Computed values

Within DD-r2SCAN, Si at the Al position paired with Ge at the Al position in AlN (most stable geometry for each charge state) (remark: its two charges lie on unlike sites or axes; not checked against measurements) is found to have an E(-2/0) - E_VBM of 5.96 eV, a pressure derivative of the (0/-2) level position above the valence-band maximum of 21 meV/GPa and a ∂(E_CBM − ε(0/-2))/∂P of 23 meV/GPa.
F at the S position in rhombohedral MoS2 (3a site, CN = 3 (Mo), d_avg = 2.40 Å) was studied in G0W0@r2SCAN + r2SCAN+rVV10 relaxation energies (remark: not converged with the cell's size; not checked against measurements), where its E(0/+1) - E_VBM equals 0.62 eV.
Within rev-vdW-DF2, N on Se's site in free-standing monolayer 1T-SnSe2 (remark: such values missed their lab check) is found to have an E(+1/+2) - E_VBM of -0.81 eV, an E_CBM - E(+1/+2) of 1.53 eV, an ε(+2/+1) vs. vacuum of -6.99 eV, an E(0/+1) - E_VBM of 0.66 eV, an E_CBM - E(0/+1) of 0.05 eV and an ε(+1/0) vs. vacuum of -5.51 eV.
Al on Se's site in free-standing monolayer 2H-MoSe2 was studied in r2SCAN+rVV10 + spin-orbit coupling (remark: such values missed their lab check), where its E(0/+1) - E_VBM equals -0.09 eV, its E_CBM - E(0/+1) equals 1.55 eV, its ε(+1/0) vs. vacuum equals -5.57 eV, its E(-1/0) - E_VBM equals 0.79 eV, its E_CBM - E(-1/0) equals 0.68 eV and its ε(0/-1) vs. vacuum equals -4.69 eV.
Interstitial Mo in cubic Y2O3 (Ia-3) was studied in G0W0@r2SCAN + r2SCAN relaxation energies (remark: a lower state may be missing; less sure for a partly filled d or f shell; the host's gap may be too narrow; not converged with the cell's size; not checked against measurements), where its E(0/+1) - E_VBM equals 4.42 eV.
Within DFT-r2SCAN, Os on Zr's site in monoclinic ZrO2 (P21/c) (net spin 2 μB at charge 0 and 1 μB at charge -1) (remark: this method missed its lab check) is found to have an E(-1/0) - E_VBM of 2.88 eV and an E_CBM - E(-1/0) of 1.27 eV.
Within DD-r2SCAN, a vacancy of Si next to interstitial Li in diamond cubic Si (Fd-3m) (net spin 2 μB at charge -1 and 1 μB at charge -2) (remark: the spin is unsure) is found to have an E(-2/-1) - E_VBM of 1.00 eV and an E_CBM - E(-2/-1) of 0.15 eV.
Within G0W0@r2SCAN + r2SCAN relaxation energies, Sb at the Y position in YAG (Y3Al5O12) (remark: a charge may not be stable; the host's gap may be too narrow; not converged with the cell's size; not checked against measurements) is found to have an E(+1/+2) - E_VBM of 2.76 eV and an E(0/+1) - E_VBM of 2.70 eV.
Ir_Mo point defect in suspended monolayer 2H-MoTe2 was studied in DFT-HSE06 (remark: such values missed their lab check), where its E(-1/0) - E_VBM equals 1.15 eV, its E_CBM - E(-1/0) equals 0.42 eV and its ε(0/-1) vs. vacuum equals -4.07 eV.
Within dielectric-dependent range-separated hybrid r2SCAN, magnesium atom replacing silicon in a free-standing MoSi2N4 monolayer (remark: such values missed their lab check) is found to have an E(-1/0) - E_VBM of 0.84 eV, an E_CBM - E(-1/0) of 2.01 eV and an ε(0/-1) vs. vacuum of -5.19 eV.
Within DFT-HSE06, Tc at the Si position in beta-Si3N4 (P63/m, hexagonal) (most stable geometry for each charge state) (remark: not checked against measurements) is found to have an E(0/+1) - E_VBM of 1.68 eV, a pressure derivative of the (+1/0) level position above the valence-band maximum of 6 meV/GPa and a ∂(E_CBM − ε(+1/0))/∂P of 8 meV/GPa.
Within rev-vdW-DF2, H_N defect in a freestanding h-BN monolayer (remark: such values missed their lab check) is found to have an E(+1/+2) - E_VBM of -1.16 eV, an ε(+2/+1) vs. vacuum of -7.13 eV, an E(0/+1) - E_VBM of -0.47 eV, an ε(+1/0) vs. vacuum of -6.45 eV, an E(-1/0) - E_VBM of 4.53 eV and an ε(0/-1) vs. vacuum of -1.45 eV.
Fe at the C position in 4H-SiC (2a site, CN = 4 (Si), d_avg = 1.89 Å) was studied in G0W0@r2SCAN + r2SCAN relaxation energies (remark: less sure for a partly filled d or f shell; a charge may not be stable; the host's gap may be too narrow; not converged with the cell's size; not checked against measurements), where its E(-2/0) - E_VBM equals 3.22 eV.
Sn on Ga's site in free-standing monolayer GaS was studied in DFT-HSE06 (remark: such values missed their lab check), where its E(0/+1) - E_VBM equals 2.10 eV, its E_CBM - E(0/+1) equals 1.13 eV, its ε(+1/0) vs. vacuum equals -4.67 eV, its E(-1/0) - E_VBM equals 2.65 eV, its E_CBM - E(-1/0) equals 0.59 eV and its ε(0/-1) vs. vacuum equals -4.12 eV.
Within rev-vdW-DF2, Ni adatom on a freestanding 1T-phase PtS2 monolayer (remark: such values missed their lab check) is found to have an E(+1/+2) - E_VBM of -0.81 eV, an E_CBM - E(+1/+2) of 2.57 eV and an ε(+2/+1) vs. vacuum of -7.38 eV.
Within DFT-HSE06, Mn_Se point defect in suspended monolayer 2H-WSe2 (remark: such values missed their lab check) is found to have an E(0/+1) - E_VBM of 0.11 eV, an E_CBM - E(0/+1) of 1.96 eV, an ε(+1/0) vs. vacuum of -5.36 eV, an E(-1/0) - E_VBM of 1.87 eV, an E_CBM - E(-1/0) of 0.21 eV and an ε(0/-1) vs. vacuum of -3.61 eV.
Within r2SCAN with HSE06 band edges, Re at the Ga position in GaAs (remark: spin-orbit coupling matters here, and is left out; less sure for a partly filled d or f shell) is found to have an E(0/+1) - E_VBM of 0.27 eV and an E_CBM - E(0/+1) of 1.09 eV.
Ni at the Sr position in tausonite (SrTiO3) was studied in DFT-HSE06 (remark: less sure for a partly filled d or f shell; a charge may not be stable; the host's gap is unsure; this method missed its lab check), where its E(+1/+2) - E_VBM equals 0.30 eV and its E_CBM - E(+1/+2) equals 3.03 eV.
Within DFT-HSE06, substitutional W in Ge (most stable geometry for each charge state) (remark: the spin is unsure) is found to have an E(-1/0) - E_VBM of 0.72 eV, a pressure derivative of the (0/-1) level position above the valence-band maximum of -3 meV/GPa and a ∂(E_CBM − ε(0/-1))/∂P of 53 meV/GPa.
Within r2SCAN+rVV10, Cd on Sn's site in free-standing monolayer 1T-SnS2 (remark: such values missed their lab check) is found to have an E(0/+1) - E_VBM of 0.45 eV, an E_CBM - E(0/+1) of 1.51 eV, an ε(+1/0) vs. vacuum of -6.67 eV, an E(-2/0) - E_VBM of 1.38 eV, an E_CBM - E(-2/0) of 0.57 eV and an ε(0/-2) vs. vacuum of -5.73 eV.
Within PBEsol on r2SCAN geometries, an Bi atom inserted into amorphous Si3N4 (energetically preferred site of each cell, arithmetic mean over cells) (remark: not checked against measurements; a learned potential made the glass; the guest binds to a flaw of the glass in some cells) is found to have an E(+1/+3) - E_VBM of 0.82 eV and an E(-1/+1) - E_VBM of 1.80 eV.
Ba at the In position in InP was studied in G0W0@r2SCAN + r2SCAN+rVV10 relaxation energies (remark: not converged with the cell's size; not checked against measurements), where its E(0/+1) - E_VBM equals 0.54 eV and its E(-1/0) - E_VBM equals 0.71 eV.
Ir on Ga's site in wurtzite GaN (P63mc) (net spin 2 μB at charge 0 and 3 μB at charge -1) was studied in DD-r2SCAN, where its E(-1/0) - E_VBM equals 2.70 eV and its E_CBM - E(-1/0) equals 0.99 eV.
Within DFT-HSE06, interstitial O in amorphous In-Ga-Zn oxide (In:Ga:Zn = 2:3:1) (at a site where it rests at charge 0 as a peroxide ion, with O bonded to Ga at 1.97 Å, In at 2.33 Å, In at 2.58 Å, and O bonded to In at 2.29 Å, In at 2.43 Å) (remark: a learned potential made the glass; not checked against measurements, and a related check on crystals missed; one site in one model) is found to have an E(-2/0) - E_VBM of 1.57 eV.